Calculated properties

rhombohedral HfMnO3 [R-3]; vdW-DF-cx; highest spin moment of any atom: 4.426 μ_B
rhombohedral GdNaSe2 [R-3m], under biaxial strain of -2.4% in the (0001) plane, other dimensions fixed; mTASK; highest spin moment of any atom: 6.802 μ_B